DD-PBE0 on HSE06 geometries run on HfSiO4 in I41/amd, vacancy of O next to interstitial H, charge 0, spin 1/2, about Cs symmetry (remark: this charge is never the stable one) finished: net spin magnetization summed over all H sites = 0.21 electrons, net spin magnetization summed over all Hf sites = 0.51 electrons, net spin magnetization summed over all O sites = 0.20 electrons, net spin magnetization summed over all Si sites = 0.08 electrons
DD-PBE0 on HSE06 geometries run on Si, Sn–H defect pair (Sn_Si–H_i), charge 0, spin 1/2, about C3v symmetry (remark: this charge is never the stable one; sensitive to the k-mesh) finished: net spin magnetization summed over all H sites = 0.06 electrons, net spin magnetization summed over all Si sites = 0.69 electrons, net spin magnetization summed over all Sn sites = 0.24 electrons
PBEsol (partly with r2SCAN force constants) + T-matrix and Boltzmann transport run on zinc-blende InAs in F-43m, Ca on In's site, charge -1, no free-carrier scattering, 1e20 defects/cm³ (remark: the same calculation in r2SCAN missed its lab check on dopants that give free carriers; the defect's scattering is probably a little low; the host's gap nearly or wholly closes in this functional) finished: κL (300 K, defect IFC perturbation only) = 9.81 W/(m K)
ωB97M-V//ωB97X-D3(BJ) run on the gas-phase dissociation GeH(OMe)2⁻ → GeH(OMe)⁻ + OCH3 (remark: not checked against measurements) finished: dissociation energy D_0 = 3.61 eV
ωB97M-V//ωB97X-D3(BJ) run on dissociation of RuF(OH)⁺ into RuF⁺ and OH in the gas phase (remark: not checked against measurements; a ground state's spin is unsure) finished: dissociation energy D_0 = 2.79 eV
DFT (r2SCAN) run on unbroken, regular Zn-O bond in the vicinity of the a-SiO2-on-a-InGaZnO4 interface (model no. 2), 0.1 Å into the amorphous SiO2 from interface 1, total charge 0, reaction: Zn-O + H2O → Zn-OH + H-O (remark: one path at one site in one model; the start is hardly a minimum; not checked against measurements) finished: forward energy barrier = 0.03 eV, reaction energy = -0.63 eV
PBEsol on r2SCAN geometries run on titanium nitride Ti2N in P4_2/mnm, Ge atom occupying a Ti lattice site (remark: not checked against measurements) finished: E_sol(Ge), μ_Ge = E_bulk(Ge), μ_Ti = E_bulk(Ti) = 3.52 eV
harmonic transition-state theory on optB88-vdW//rev-vdW-DF2 run on the reaction MoOBr2* → MoOBr* + Br* on Si-terminated Mo3Si(110) (remark: the same calculation in rev-vdW-DF2 missed its lab check on barriers) finished: base-10 logarithm of the forward reaction rate constant in s⁻¹ at 200 °C = 10.9, base-10 logarithm of the forward reaction rate constant in s⁻¹ at 300 °C = 11.2, base-10 logarithm of the forward reaction rate constant in s⁻¹ at 400 °C = 11.4, log₁₀(k_−1/s⁻¹), reverse step, per site with θ = 1 for each reacting adsorbate, T = 300 °C = 11.8
RPBE//r2SCAN+rVV10 run on bare Pt(111) slab, reaction MoF6 → MoF5* + F*, 1.07 nm² cell (remark: r2SCAN+rVV10 missed its lab check on barriers; a higher saddle may lie on the way; a structure isn't fully relaxed; its electronic state is in doubt) finished: Ea from the adsorbed state = 1.57 eV
ωB97M-V//ωB97X-D3(BJ) run on gas-phase dissociation PCl2(NHtBu) → PCl(NHtBu) + Cl (remark: not checked against measurements) finished: BDE at 0 K = 3.54 eV
scalar-relativistic r2SCAN run on isolated neutral N–Pd atom pair, lowest electronic state found finished: E(HOMO) at a distance of 1.6 Å = -5.62 eV
r2SCAN+rVV10 run on SiO2 in non-crystalline form, one He atom, at one cell's bottleneck, in a ring of 7 Si and 7 O atoms, centred 2.12 Å from the nearest atom of the undisturbed glass, closest contact He to O 2.35 Å (remark: a learned potential made the glass) finished: jump distance = 3.8 Å, largest net host-atom displacement for the hop across the barrier = 0.1 Å, single-hop migration barrier from the shallower site (coarser settings) = 0.20 eV, ETS − E(deeper site) for that single hop at coarser settings = 0.23 eV